Calculated properties

AM05 gives monoclinic IrSSn (P2₁/c) (remark: doubtful) a hole effective mass mh* harmonically averaged over directions of 0.418 m0. rMS-RPBEl gives orthorhombic Au₂ScTi (Pmm2) (1 + 1 superlattice) (remark: doubtful) an average volume per atom of 18.3 Å3/atom. sX-LDA gives a 2D sheet of At₂Sn (two layers, parallel, At over Sn) an electron affinity of 4.19 eV. DFT-HSE06 predicts that CsCl-type AlPd has a mean density of states in a window of roughly ±0.4 eV centred on EF of 0.259 states/eV per atom. DFT-r2SCAN predicts that BaLi2O2 (I41/amd) has a hole effective mass mh* harmonically averaged over directions of 1.155 m0. SCAN+rVV10 predicts that monoclinic indium bismuthide (P2₁/m) (4 + 4 superlattice) has a theoretical band-gap energy of 0.00 eV. DFT-HSE06 predicts that tetragonal ordered Zn₀.₅Cd₀.₅S₀.₅Se₀.₂₅Te₀.₂₅ (P4̄) (2 + 2 superlattice) has a threshold energy for strong absorption (10 per micrometer) of 3.536 eV, a reflectance R at λ = 589 nm of 20.25 %, a RI at 589 nm of 2.636, a k at 589 nm of 0.029, a RI at 193 nm of 2.576 and a k at 193 nm of 1.810. r2SCAN+D3(BJ)+SOC gives C54-titanium disilicide a mean density of states in a window of roughly ±0.4 eV centred on EF of 0.332 states/eV per atom. DFT-PBEsol gives hexagonal AgHf₄HgN₂ (P6̄m2) (1 + 1 superlattice) a formation energy from the elements of -1.03 eV/atom. DFT-PBEsol predicts that tetragonal Al₂CuRu (P4/mmm) (4 + 4 superlattice) has a formation energy from the elements of -0.43 eV/atom. MS-B86bl gives tetragonal CrFePt₆ (P4/mmm) (1 + 1 superlattice) a magnetization M of 0.92 μB per atom. PBEsol+SOC gives rhombohedral CsS₂Tb (R3̄m) a magnetization M of 1.48 μB per atom. AM05 predicts that rock-salt potassium bromide (Fm3̄m) has a direction-averaged optical dielectric constant of 2.505, a directionally averaged long-wavelength refractive index of 1.583 and a Δn (ne − no) of 0.000. In experiments on it, the electronic permittivity is 2.33 (NaCl structure, square of refractive index) and the refractive index is 1.52 (infrared window material). DFT-HSE06 gives monoclinic Co₂FePd₈Pt (Pm) (remark: doubtful: it includes the strain energy of another functional's geometry) a formation energy from the elements of -0.26 eV/atom. PET-OMat-S (machine-learned potential) predicts that cubic Au₄InLa (F4̄3m) has a Voigt–Reuss–Hill shear modulus of 14.64 GPa, an E_VRH of 41.79 GPa, an elastic tensor component C11 of 104.0 GPa, an elastic tensor component C12 of 90.43 GPa, an elastic tensor component C44 of 24.30 GPa and a max. Γ phonon freq. (computed cell) of 179.4 cm-1. PET-OMat-S (machine-learned potential) gives rhombohedral GeSc₂Te (R3̄m) a K0 of 63 GPa.